When the hexagonal TiPo (10-10) surface (space group P63/mmc, #194) (thickness t = 12.9 Å) is calculated with PBEsol, the density of states within about 0.2 eV of the Fermi level is 0.937 states/eV per atom.
When the hexagonal tungsten dinitride (11-20) surface (space group P6422, #181) (thickness t = 12.6 Å) is calculated with HISS+SOC, the calculated band gap is 0.00 eV.
We ran optB88-vdW on Br incorporated on the Te sublattice in monoclinic Cr5Te4Se4 (space group C2/m, #12) (on 1 of 8 sublattice sites) and found that its density of states within about 0.4 eV of the Fermi level is 0.350 states/eV per atom, its spin polarisation near the Fermi level is 80.11 %, its net spin moment of the cell is 29.09 μB and its largest spin moment on one atom is 3.265 μB.
We ran LDA on hexagonal Ca5Bi3 (space group P63/mcm, #193) and found that its density of states within about 0.4 eV of the Fermi level is 0.333 states/eV per atom.